Task: estimate the PBEsol result for Mn3FePd4 (space group P4/mmm) (remark: not the ground state).
Answer: DOS within ~0.2 eV of EF 0.632 states/eV per atom, spin polarisation near the Fermi level -55.50 %, highest spin moment of any atom 3.806 μ_B, MCA energy (positive for easy-axis anisotropy) 0.060 meV atom⁻¹, magnetocrystalline anisotropy constant K (K > 0 for an easy axis) 0.681 MJ/m³ and orbital moment m_orb of the most strongly magnetic element 0.009 μ_B

Task: estimate the r2SCAN+rVV10+SOC result for SrNbO3 (space group P63mc) (external pressure of 15 GPa) (remark: doubtful: the k-mesh, or the interpolation on it, may be too coarse).
Answer: DOS within ~0.2 eV of EF 0.051 states/eV per atom

Task: estimate the MS1 result for V3PdCu (space group I4mm) (-1.5% (001) biaxial strain).
Answer: DOS within ~0.2 eV of EF 0.845 states/eV per atom

Task: estimate the PBEsol result for SmCoGa (space group P4/nmm).
Answer: DOS within ~0.2 eV of EF 3.976 states/eV per atom, spin polarisation near the Fermi level 90.92 % and highest spin moment of any atom 5.494 μ_B

Q: What does LDA give for Ti5Cd2 (space group C2/m)?
A: The DOS within ~0.2 eV of EF is 1.389 states/eV per atom.

Q: What does WC give for Sc4BiTe3 (space group Pmmm)?
A: The DOS within ~0.2 eV of EF is 0.702 states/eV per atom.

Q: What does vdW-DF2 give for Mo3V (space group Cmcm)?
A: The DOS within ~0.2 eV of EF is 0.606 states/eV per atom.

Task: estimate the rMS-RPBEl result for TiNi6Ge (space group P4/mmm).
Answer: DOS within ~0.2 eV of EF 0.498 states/eV per atom

Q: What does N12 give for FePd2Ag (space group P4/mmm)?
A: The DOS within ~0.2 eV of EF is 0.738 states/eV per atom, the avg. Fermi velocity vF is 4.177 10⁵ m/s, the spin polarisation near the Fermi level is -65.00 %, the highest spin moment of any atom is 2.871 μ_B, the MCA energy (positive for easy-axis anisotropy) is -0.065 meV atom⁻¹ and the magnetocrystalline anisotropy constant K (K > 0 for an easy axis) is -0.713 MJ/m³.

Q: What does MS2 give for TaTi2C (space group Cmmm)?
A: The DOS within ~0.2 eV of EF is 0.722 states/eV per atom and the avg. Fermi velocity vF is 2.605 10⁵ m/s.

Q: What does MS-PBEl give for VNbCN (space group C2/m)?
A: The DOS within ~0.2 eV of EF is 0.359 states/eV per atom.

Task: estimate the SCAN+rVV10 result for MnReB8 (space group P2/m) (on the lattice of MnFeB8).
Answer: DOS within ~0.2 eV of EF 0.170 states/eV per atom, spin polarisation near the Fermi level -21.19 % and highest spin moment of any atom 0.620 μ_B

Q: What does r²SCAN give for RhPd3 (space group Cmmm)?
A: The DOS within ~0.2 eV of EF is 1.759 states/eV per atom, the avg. Fermi velocity vF is 2.749 10⁵ m/s, the Voigt–Reuss–Hill shear modulus is 69.64 GPa, the VRH Young's modulus is 188.0 GPa, the Poisson's ratio from the Hill-averaged bulk and shear moduli is 0.350 and the isotropic aggregate VP is 5.008 km s⁻¹.

Task: estimate the HSE06 result for Lu3ScGe4 (space group Cm) (-1% biaxial strain in the (010) plane) (remark: doubtful: the average over energy may be far from the value at the Fermi level itself, and can even change the other way).
Answer: DOS within ~0.2 eV of EF 0.374 states/eV per atom

Q: What does HSEsol give for Ca2Zn4AlGa3 (space group C222)?
A: The DOS within ~0.2 eV of EF is 0.276 states/eV per atom.

Task: estimate the MS1 result for Ba2IrCuCd4 (space group Amm2).
Answer: DOS within ~0.2 eV of EF 0.494 states/eV per atom